With RPBE on r2SCAN+rVV10 geometries, we obtain for a slab of Pca2_1 ZrO₂(111) in contact on both sides with the (111) surface of short-circuited silver electrodes (6 cation planes thick, fcc Ag strained to fit the film, abrupt single-domain model, polarization counted from cubic fluorite) (remark: the same calculation in HSE06 missed its lab check; the electrode is strained by up to 6.2%) an n-type Schottky barrier with polarisation pointing away from the interface of 1.46 eV, an electron barrier height for polarization directed toward the interface of 1.01 eV, a p-type Schottky barrier with polarisation pointing away from the interface of 2.48 eV and a hole Schottky barrier height with polarization pointing toward the interface of 2.94 eV.

With HSE06 on r2SCAN geometries, we obtain for 3C-SiC (F-43m) with Pb on 1.56% of the Si sites (7.6×10²⁰ cm⁻³) (periodic array of neutral dopants, at the undoped r2SCAN lattice, no spin-orbit coupling) (remark: not checked against measurements) a folding-corrected conduction band slope dE/dk relative to the undoped band's, at the energy one electron per dopant would fill up to of 0.99, a spectral weight of the unfolded conduction band at the hypothetical E_F for n = N_dopant of 98 %, a contribution of lead orbitals to the conduction band at the hypothetical Fermi surface for one electron per dopant of 1.4 % and a conduction-band character from the original atom on the dopant site before substitution, at the one-electron-per-dopant Fermi level of 1.1 %.

With RPBE//rev-vdW-DF2, we obtain for the dissociation H₂O₂* → OOH* + H* on the Mo(110) surface precovered with 1.1 toluene molecules per nm² (1.75 nm² cell) (remark: only an estimate, as no saddle converged; a reactant or product has no intact minimum; the clean surface's cell may differ in width; the clean surface's value is doubtful) a ΔΔE_TS (covered − clean, each vs. gas phase) of 0.09 eV.

With HSE06 on r2SCAN geometries, we obtain for an O atom (bonded to 1 In and 2 Ga at 1.86 to 2.08 Å) in indium gallium oxide (amorphous, 1 In per 5 Ga) (defect-free, quenched sample 6) (remark: such values missed their lab check; a learned potential made the glass) an electric quadrupole coupling constant C_Q of the O-17 nucleus of 5.32 MHz.

Calculations on the aqueous cleavage of the Ge-O bond of Ge(GeH3)3-OH (a cluster model of germanium) by OH⁻ (3 further explicit waters, etchant at 1 mol/L, associative path) with ωB97M-V/SMD//B3LYP-D4 (remark: this method missed its lab check; the change with temperature is unreliable; rough, as its top isn't a saddle) yield a ΔG‡ at 80 °C (maximum rise in G from the reactants or any prior minimum) of 47.2 kJ mol⁻¹ and a lg(k/s⁻¹) per bond from Eyring theory at 80 °C and c(etchant) = 1 mol/L of 5.9.

Calculations on the reaction Ni(CH2CHCH)(Cp)* → Ni(Cp)* + CH2CHCH* on Al-terminated NiAl(100) with RPBE//rev-vdW-DF2 (remark: an earlier saddle may be higher) yield a reaction barrier measured from the adsorbed reactant of 0.22 eV.

Calculations on the reaction Al(CH3CH(CH2)CH3)Br* → AlBr* + CH3CH(CH2)CH3* on Al-terminated D023-ZrAl3(110) with RPBE//rev-vdW-DF2 (remark: this method puts whole depositions too far uphill) yield a ΔE of reaction with adsorbates at infinite separation of 0.30 eV.

With a mean-field microkinetic model on rev-vdW-DF2 (worse than guessing on published processes), we obtain for tungsten thermal ALD on the W(110) surface by alternating WF₆ and CH₃CH(CH₃)OH pulses (doses: 10 Pa for 2 s then 100 Pa for 10 s, with 5 s purges) (remark: this model missed its lab check; no growth of W; that may be false, as this functional puts deposition too far uphill) a net per-cycle W growth at 100 °C of 0.00 atoms/nm².

Calculations on cobalt substituting for zirconium in baddeleyite (zirconium(IV) oxide) (charge 0, spin 5/2, about C1 symmetry, nucleus: O with 3 Zr at 2.13 to 2.30 Å and 1 Co at 2.15 Å, 2.15 Å from the atom with the most spin) with PBEsol on HSE06 geometries yield a ¹⁷O isotropic hyperfine coupling constant of -8.31 MHz, an axial component of the ¹⁷O hyperfine tensor, (A∥ − A_iso)/2 of -2.79 MHz, a ¹⁷O quadrupole coupling constant of -1.67 MHz and a spin density integrated over the atom's Voronoi cell of 0.122 electrons.

With PBEsol on HSE06 geometries, we obtain for the silicon–nitrogen complex (Si_Hf–N_O) in HfZrO₄ (hafnium zirconate) [Pc, No. 7] (polar orthorhombic phase, Hf and Zr in alternate (001) planes, charge +2, spin 1/2, on the O site with 2 Hf and 2 Zr at a mean 2.19 Å, about C1 symmetry, nucleus: O with 1 Hf at 2.07 Å and 2 Zr at 2.11 to 2.18 Å, 2.51 Å from the atom with the most spin) a ¹⁷O isotropic hyperfine coupling constant of -23.5 MHz, an axial component of the ¹⁷O hyperfine tensor, (A∥ − A_iso)/2 of -11.7 MHz, a ¹⁷O quadrupole coupling constant of 0.83 MHz and a spin density integrated over the atom's Voronoi cell of 0.074 electrons.

With hybrid DFT (HSE06), we obtain for S on N's site next to a vacancy of Al in wurtzite AlN [P63mc] (charge 0, spin 1, about Cs symmetry, nucleus: N with 4 Al at 1.89 to 1.90 Å, 2.9 Å from the atom with the most spin, mean of 2 alike, the higher in isotropic coupling's size of 2 such) a nitrogen-14 hyperfine interaction tensor eigenvalue closest to zero of 0.94 MHz, an intermediate-magnitude principal value of the ¹⁴N hyperfine tensor of 0.95 MHz, an A(¹⁴N) principal value (largest in magnitude) of 4.30 MHz and a core-polarization contribution to the ¹⁴N isotropic hyperfine coupling constant of -1.02 MHz.

With r2SCAN+rVV10, we obtain for a Si atom (bonded to 3 H, and to Ir of the surface) of intact adsorbed SiH3 on Ir(111)-(2×2) with 0.25 ML of O in fcc sites (coverage 0.98 per nm²) (remark: at best metastable, as a reacted form is lower) a r(Si-H) of 1.49 Å, a d(Si–Ir_surf) of 2.39 Å and a vertical distance above the highest heavy atom of the adsorbate-free surface of 1.2 Å.